Computed values

Bi4RuI2 (I4/m), electron transport by HSE06 + spin-orbit coupling -> thermopower S with 1e+18 carriers/cm³ at 600 K -611 uV/K, thermopower S with 1e+19 carriers/cm³ at 600 K -418 uV/K, thermopower S with 1e+20 carriers/cm³ at 600 K -230 uV/K, thermopower S with 1e+21 carriers/cm³ at 600 K -65 uV/K